Simulation summary

When an orthorhombic BPd3(001) slab [Pnma, #62] (thickness t = 12.1 Å) is calculated with DFT (PBE) (remark: doubtful: it includes the strain energy of another functional's geometry), the surface energy is 1.4 J/m2.